Computed values

formula	symmetry	functional	remark	result
tetragonal TaRhAu2	P4/mmm	WC	-	electronic DOS in a window of about ±0.2 eV centered on the Fermi energy 1.213 states/eV per atom; average Fermi velocity 2.539 10⁵ m/s
tetragonal PdIn2	I4/mcm	HSE12s	doubtful	electronic DOS in a window of about ±0.2 eV centered on the Fermi energy 0.331 states/eV per atom